DFT results

## amorphous InGaZnO4 of low density (5.24 g/cm³), O atom (bonded to 1 Ga and 2 Zn; to 1 In, 1 Ga and 2 Zn without the defect; 3.16 Å from the defect) at an O vacancy (charge 0; the missing O was bonded to 1 In and 3 Zn; nearest metals Zn at 1.8 Å, In at 1.9 Å, Zn at 2.3 Å and Zn at 2.7 Å)
LAK on r²SCAN geometries results
remark: such values missed their lab check; a learned potential made the glass
¹⁷O quadrupolar coupling constant C_Q: 3.58 MHz

## wz-GaN with a cation-site La concentration of 33.3%, cell and ions relaxed to zero stress, single Ga32La16N48 SQS cell
DFT (r2SCAN) results
remark: not checked against measurements
unit-cell edge length a: 3.445 Å
lattice parameter c: 5.532 Å

## amorphous multicomponent oxide with In, Ga and Zn cations in a mole ratio of 5:1:6, Zn atom (bonded to 4 O; 3.31 Å from the defect) at interstitial H (charge -1; as H on metal; nearest metals Zn at 1.7 Å, Zn at 1.7 Å, Zn at 1.8 Å, In at 2.9 Å and Zn at 3.3 Å)
DFT (r2SCAN) results
remark: not checked against measurements; a learned potential made the glass; usually not the lowest form at this charge; includes a lasting rearrangement of the glass; without the cell's charged background, about 0.2 eV higher per unit of positive charge; with the core hole its sign may differ
initial-state ΔBE(Zn 1s) vs. the Zn mean in the defect-free film: 0.13 eV
ΔEB(Zn 1s, initial state) with respect to the same site in the defect-free cell: -0.24 eV

## Al(N(CH3)2)Cl2 adsorbed on Al-terminated γ-TiAl(110)
optB88-vdW//rev-vdW-DF2 results
remark: the same calculation in rev-vdW-DF2 missed its lab check on binding energies
free energy of adsorption with harmonic vibrational contributions at 200 °C and 10 Pa: -1.04 eV
free energy of adsorption with harmonic vibrational contributions at 300 °C and 10 Pa: -0.75 eV
free energy of adsorption with harmonic vibrational contributions at 400 °C and 10 Pa: -0.47 eV